| formula | case | functional | remark | charge-state transition level (0/2−) under the CBM [eV] |
|---|---|---|---|---|
| O_i in low-density a-InGaZnO4 (ρ = 5.24 g/cm³) | site where it relaxes to a peroxide ion in the 0 charge state, with one O coordinated to In at 2.18 and 2.21 Å and the other to Ga at 1.96 Å and In at 2.22 Å | hybrid DFT (HSE06) | a learned potential made the glass; not checked against measurements, and a related check on crystals missed; the RPA puts such levels lower in energy; one site in one model | 1.34 |